Calculated properties

compound; space group; case; method; remark; energy relative to the P3m1 ordering with 22% unlike pairs [meV per atom]
ordered MoS0.5Te1.5; P-6m2; 12% unlike-species pairs, P3m1 ordering; LAK; doubtful: it includes the strain energy of another functional's geometry; 10.79